Simulation summary

| Compound | Space group | Case | Functional | Surface energy γ [J/m2] |
|---|---|---|---|---|
| ScCdInO<sub>4</sub> | R3m, rhombohedral | (11-20) surface plane, 8.5 Å thick film | PET-MAD-S 1.6+D3(BJ) (machine-learned potential) | 1.31 |